CaMg<sub>23</sub>Zn<sub>8</sub>S<sub>32</sub> (#111) by r2SCANh → theoretical band gap E<sub>g</sub> 4.16 eV